Computed values

TiRu4Al3 [P4/mmm] by DFT (r2SCAN) => electronic DOS in a window of about ±0.2 eV centered on the Fermi energy 0.703 states/eV per atom